Calculated properties

Within PET-MAD-S 1.6 (machine-learned potential), AuCu3-type Sn3Y is found to have a volume of 26 Å³/atom.

Mn3Cu2AuSn2 (Pm) was studied in AM05, where its density of states within about 0.4 eV of the Fermi level equals 0.748 states/eV per atom, its spin polarisation near the Fermi level equals -27.91 % and its largest spin moment on one atom equals 3.132 μB.

Within GGA-PBE, a neutral Ti vacancy in HfZrTiN3 (Imm2) (30-atom cell) is found to have a density of states within about 0.4 eV of the Fermi level of 0.289 states/eV per atom.

AuPt (P4/mmm, no. 123) was studied in EAM (force field), where its bulk modulus equals 216 GPa.

Nb substituting for Ti (site 2 of 2) in HfZrTi2O8 (P2) (1 in 4) was studied in revPBE (remark: doubtful: it includes the strain energy of another functional's geometry), where its substitution energy equals 2.0 eV.

Within r²SCAN, BaCaHfO6Zr (Pm, no. 6) is found to have a density of 6.396 g/cm³, a mean distance to the nearest neighbour of 2.151 Å, a lattice constant a of 5.844 Å, a lattice constant b of 4.126 Å, a lattice constant c of 5.850 Å and a β of the conventional cell of 91.44 °.

Ag2HgSiTe4(100) (I-42m, no. 121) (6.3 Å thick) was studied in rev-vdW-DF2, where its ionization energy equals 5.1 eV.

O9Sr3Ti2Zr (Cmmm, no. 65) was studied in r²SCAN, where its hole mass (harmonic mean over directions) equals 1.361 m_e.